## Pb2STe (C2/m)
PET-OMat-S (machine-learned potential) results
volume: 31.2 Å³ per atom

## MoNbN2 (P-6m2)
DFT (PBE) results
density: 8.677 g/cm³
mean distance to the nearest neighbour: 2.183 Å
lattice constant a: 2.954 Å
lattice constant c: 5.491 Å
mean distance from the Mo site to its 6 nearest neighbours: 2.176 Å

## strontium zirconium ruthenium silicide SrZrRu$_{6}$Si$_{4}$ (P6/mmm)
DFT (PBEsol) results
lattice constant a: 5.484 Å
lattice constant c: 7.236 Å
density: 7.909 g/cm³
mean distance to the nearest neighbour: 2.516 Å
shortest distance from Ru to its first shell of neighbours: 2.373 Å
longest distance from Ru to its first shell of neighbours: 2.742 Å

## MgZnSnSiO6 (R3), on the lattice of MgZnGeSiO6
DFT (PBE) results
mean distance to the nearest neighbour: 1.857 Å
mean distance from the Sn site to its 6 nearest neighbours: 2.055 Å

## silver telluride AgTe (F$\bar{4}$3m)
DFT (PBEsol) results
remark: doubtful: it includes the strain energy of another functional's geometry
energy relative to the Pnma structure: 137.2 meV/atom

## HfSnS$_{2}$Se$_{2}$ (P3m1)
PBE+D3(BJ) results
hole mass (harmonic mean over directions): 0.326 m_e

## BiSbTe$_{3}$ (P2$_{1}$/m)
PET-OMAD-S+D3(BJ) (machine-learned potential) results
bulk modulus: 45 GPa

## rock salt lanthanum monoxide
PW91 results
volume: 17.3 Å³ per atom

## titanium vanadium oxide TiV$_{3}$O$_{8}$ (Cm)
r2SCAN meta-GGA results
net magnetic moment: 0.25 μB per atom

## Ba3ZrTi2O9 (Pmm2), +1.2% biaxial strain in the (001) plane
SevenNet-0 (machine-learned potential) results
volume: 14.4 Å³ per atom

## titanium chromium iron boride Ti$_{3}$Cr$_{2}$Fe$_{2}$B$_{3}$ (R$\bar{3}$m)
DFT (PBE) results
formation energy: 0.12 eV per atom

## SbGaAs$_{2}$ (R3m)
DFT (PBE) results
volume: 30.1 Å³ per atom

## Zr2GeSiO8 (Cmm2)
rigid-ion Morse (force field) results
remark: without LO-TO splitting
highest zone-center phonon frequency: 1012 cm⁻¹

## niobium titanium chromium nitride Nb$_{2}$TiCrN$_{4}$ (P2/m)
PET-OMat-S (machine-learned potential) results
shear modulus (Hill average): 99.16 GPa
Young's modulus (Hill average): 263.8 GPa
highest zone-centre vibration of the computed cell: 578.0 cm⁻¹
Poisson's ratio (Hill average): 0.330
longitudinal speed of sound in a polycrystal: 7.465 km/s
transverse speed of sound in a polycrystal: 3.758 km/s

## tantalum zirconium nitride TaZrN$_{2}$ (P3m1), at 6 GPa
DFT-LDA results
density of states within about 0.2 eV of the Fermi level: 0.721 states/eV per atom
mean Fermi velocity: 2.898 10⁵ m/s

## tungsten molybdenum oxide W$_{2}$MoO$_{9}$ (Cmmm), -4.5% biaxial strain parallel to (001), zero out-of-plane strain
DFT (PBEsol) results
mean distance to the nearest neighbour: 1.856 Å
shortest distance from W to its first shell of neighbours: 1.849 Å
longest distance from W to its first shell of neighbours: 1.901 Å